Calculated properties

With r2SCAN meta-GGA, we obtain for Cd$_{3}$Ga$_{2}$Ge$_{3}$O$_{12}$ [Ia$\bar{3}$d] a calculated electronic band gap of 2.6 eV.
Calculations on the (101) face of Zr$_{2}$Ir [I4/mcm] with r2SCAN meta-GGA yield a surface energy of 1.9 J m-2.
Calculations on 312 MAX phase Hf$_{3}$SnC$_{2}$ with r2SCAN meta-GGA yield a B$_{0}$ of 170 GPa.
Calculations on Ni$_{3}$Cu$_{6}$Ag$_{2}$Au$_{2}$Al$_{6}$ [I4/mmm] with r2SCAN meta-GGA yield a theoretical density of 8.79 g/cc and an energy above the lowest-energy combination of other phases of 31 meV atom⁻¹.
Calculations on Sc$_{6}$C$_{3}$Sb$_{2}$HF [P3m1] with r2SCAN meta-GGA yield a surface energy weighted by Wulff facet area fractions of 0.59 J m-2, a Wulff area ratio A$_{hkl}$/A$_{total}$ for the dominant form of 66 %, an ECS flatness of 3.59, an elongation of the equilibrium crystal habit of 1, a sphericity (Wulff construction) of 0.67 and a ΔE$_{f}$ (5 nm particle) of -1.085 eV per atom.
Calculations on Ac3Ni4Rh2B6C3 [I4/mmm] with GGA-PBEsol yield a shear modulus of elasticity of 72 GPa and a Young's modulus of elasticity of 191 GPa.
With HSE06 hybrid DFT, we obtain for Ba$_{3}$PbZrS$_{6}$ [R$\bar{3}$c] a calculated lowest direct bandgap of 2.26 eV.
With r2SCAN meta-GGA, we obtain for Sr₃AsBr₃ [Pm-3m] a net magnetization of 0.0 μB/atom.
With r2SCAN meta-GGA, we obtain for Hf$_{4}$Au$_{2}$Zn [I4/mmm] a mean atomic volume of 19 Å3/atom.
Calculations on Tb$_{6}$YTe$_{8}$ [Fm$\bar{3}$m] with r2SCAN+rVV10 yield an enthalpy of formation of -1.6 eV per atom.
With r2SCAN meta-GGA, we obtain for LiHgAl$_{3}$Si$_{3}$O$_{12}$ [P$\bar{3}$] a net magnetization of 0.0 μB/atom.
Calculations on Mg3SnTe2I4 [R-3m] with G0W0 with spin-orbit coupling yield a calculated electronic band gap of 1.5 eV.
Calculations on a H interstitial (H$_{i}$) in hexagonal vanadium diboride with revTPSS yield a change in total cell magnetisation on addition of one hydrogen atom of 0.00 Bohr magnetons.
With r2SCAN+D4, we obtain for the (101) face of tantalum triselenide [P2$_{1}$/m] a workfunction of 4.9 eV.
With LAK, we obtain for Mg$_{7}$Be$_{8}$Al$_{2}$Si$_{15}$P$_{32}$ [P$\bar{4}$] a mean atomic volume of 19 Å3/atom.
Calculations on La$_{2}$Co$_{2}$Si$_{2}$I [I4/mmm] with r2SCAN meta-GGA yield a maximum magnetic moment on an individual atom of 0.83 Bohr magnetons, a net magnetization of 0.00 T, an absolute DOS spin polarization at E$_{F}$ of 0.00 % and a FM stabilisation energy against the most favourable competing order of -19 meV per magnetic atom.